DFT results

Formula, Symmetry, Case, Functional, Remark, Result
α-quartz SiO2, No. 154, "S-Zr pair (S_O–Zr_Si), charge -1, spin 1/2, about C1 symmetry, nucleus: Zr with 3 O at 1.97 to 2.00 Å and 1 S at 2.47 Å, part of the defect and with the most spin", HSE, "hardly checked against measurements for such a metal; the orbital term is left out, and may be large; the isotropic part lacks core polarization", axial ⁹¹Zr hyperfine coupling b (A∥ = a + 2b) -11.6 MHz
CH3 adsorbed on Si-terminated MnP-type RhSi(011) (axes b < a < c) precovered with 12.6 Si per nm², -, 1.58 nm² cell, optB88-vdW//rev-vdW-DF2, the same calculation in rev-vdW-DF2 missed its lab check on clean surfaces; the search may have missed a lower arrangement of the layer, adsorption energy (negative if bound) -2.66 eV; change in adsorption energy from the clean surface (positive if weaker) -0.04 eV
interstitial O near the interface of amorphous HfO2 on amorphous Al2O3, -, "4.4 Å into the amorphous HfO2 from interface 2, bonded to 1 Hf + 2 O at charge +2, bonded to 3 Hf at charge -2", HSE, one site in one model; this method missed its lab check, isotropic O-17 hyperfine coupling of the atom with the most spin (charge state +1) -50.0 MHz
"orthorhombic antipolar ZrO2 (space group No. 61, Pbca) containing beryllium on 3.12% of its cation sites and charge-balancing oxygen vacancies on 1.56% of its O sites", -, "coherent with the (001) plane of the polar phase at +2% biaxial strain, in its own most stable orientation, one SQS supercell (Zr31BeO63)", r2SCAN+rVV10, not checked against measurements, shortest edge of the pseudocubic cell 4.942 Å; middle edge of the pseudocubic cell 5.179 Å; longest edge of the pseudocubic cell 5.375 Å
GaP, -, "Si-vacancy pair (Si_Ga–V_Ga), charge +1, spin 3/2, about Cs symmetry, nucleus: Si with 4 P at 2.26 to 2.29 Å, part of the defect, 5.97 Å from the atom with the most spin", HSE, the ground state is unsure; the isotropic part lacks core polarization, isotropic ²⁹Si hyperfine coupling a -0.99 MHz; axial ²⁹Si hyperfine coupling b (A∥ = a + 2b) -0.46 MHz
polar o-ZrO2 co-doped on the cation sublattice with Y (3.12%) and V (3.12%), -, "zero external stress, one special quasi-random Zr30YVO64 cell, domain-wall-free switching with interchange of the spacer and polar layers", r2SCAN+rVV10, not checked against measurements, "switching barrier 25.2 meV per formula unit; energy of the reversed state relative to the start, with the dopants left in place -0.8 meV per formula unit; spontaneous polarization (half the charge switched along c) 48.4 μC/cm²"
HfZrO4, Cmmm, "Ag on Hf's site, with the pure elements as reservoirs", HSE, a hybrid suits this metal reservoir poorly; not checked against measurements, formation energy with Fermi level at valence band top (charge -3) 18.90 eV
the reaction MoH2Cp2* → MoHCp2* + H* on Mo(321) precovered with 1.8 (Cp) per nm², -, 1.67 nm² cell, harmonic transition-state theory on RPBE//rev-vdW-DF2, "an adsorbate's ring lies on the surface, and has nearly left its metal; an adsorbed state may be short-lived; it may split as it lands; may be too fast, as any rise to the separated fragments isn't counted", log10 of the forward rate constant in s⁻¹ (200 °C) 13.0; log10 of the forward rate constant in s⁻¹ (300 °C) 13.1; log10 of the forward rate constant in s⁻¹ (400 °C) 13.1
Mo substituting for one Ru atom at a depth of 2.1 Å in Al/Ru-terminated RuAl(110), -, -, BEEF-vdW on rescaled rev-vdW-DF2 geometries, the same calculation in rev-vdW-DF2 missed its lab check on pure metals, "substitution energy (Mo taken from solid Mo, Ru returned to solid Ru) 0.34 eV; segregation energy (from the like site 4.2 Å deep, negative if this site is favored) -0.78 eV"
a-SnO2, -, "reaction Sn-O + H2O → Sn-OH + H-O of one molecule with one Sn-O bond, one bond chosen for a low-lying TS, d(Sn–O) = 2.05 Å, ∠Sn–O–Sn = 106° and 126° from this bond, 5 O on the attacked Sn, 3 Sn on the leaving O", rev-vdW-DF2 on r2SCAN+rVV10 geometries, not checked against measurements; a learned potential made the glass; other bonds change too; the search is unsure in glasses with a metal, energy of the molecule beside the bond before it reacts (relative to the free gas and the empty glass) -0.34 eV
amorphous GaZnO_x (Ga/Zn = 1/1), -, "Zn atom (bonded to 3 O and 1 H; to 4 O without the defect; 1.73 Å from the defect) at an O vacancy with one H 2.2 Å away (charge -1; as H on metal; the missing O was bonded to 1 Ga and 3 Zn; the metals nearest to the vacant site are Ga at 1.5 Å, Zn at 1.7 Å, Zn at 1.8 Å, Zn at 2.0 Å and Ga at 3.3 Å)", LAK on r2SCAN geometries, such values missed their lab check; a learned potential made the glass; metals trap two of the electrons, quadrupole coupling C_Q of ⁶⁷Zn -11.1 MHz
adsorbed CH2CHCH2 on the Si-terminated (111) surface of NiSi2 at a preadsorbed Si coverage of 7.8 atoms nm⁻², -, in-plane cell area 1.15 nm², optB88-vdW//rev-vdW-DF2, the same calculation in rev-vdW-DF2 missed its lab check on clean surfaces; the surface itself rearranges, formation energy (against CH4(g) and H2(g)) 1.87 eV; change in adsorption energy from the clean surface (positive if weaker) -0.26 eV
AlN, -, "Si-Zr pair (Si_Al–Zr_Al), charge +1, spin 1/2, about C1 symmetry, nucleus: Al with 4 N at 1.88 to 1.90 Å, 3.28 Å from the atom with the most spin", DD-PBE0 on HSE06 geometries, the isotropic part lacks core polarization, isotropic ²⁷Al hyperfine coupling a 9.04 MHz; axial ²⁷Al hyperfine coupling b (A∥ = a + 2b) 1.04 MHz
the gas-phase oxidative addition CuI + CH3OH → CuH(CH3O)I, -, -, ωB97M-V//ωB97X-D3(BJ), this method missed its lab check on activation energies, "activation enthalpy at 298 K (from separated reactants, triplet path) 290.2 kJ/mol"
V2AlC, No. 194, "vacancy-mediated migration of Li, replacing aluminum, with an aluminum-site vacancy as its partner", RPBE on r2SCAN geometries, the same calculation in r2SCAN missed its lab check, activation energy of diffusion at a fixed vacancy concentration 0.89 eV
HfO2/SiO2 on (001) Si0.75Ge0.25 coherently strained to silicon, -, Si atom (bonded to 1 H at 1.48 Å and 3 Si at 2.32 to 2.35 Å; bonded to the added H; 4.7 Å into the Si0.75Ge0.25 from the Si0.75Ge0.25/SiO2 interface at the channel's upper face) at N on Si's site with added H (charge 0; 3.2 Å into the Si0.75Ge0.25 from the Si0.75Ge0.25/SiO2 interface at the channel's upper face) in a stack, HSE, one small model of the interface; the alloy is an ordered stand-in, intrinsic-atomic-orbital (IAO) charge of Si (ground state) 0.07 e